Simulation summary

[r²SCAN] TiWMoC3 (R3m, No. 160): ΔHf = -0.42 eV/atom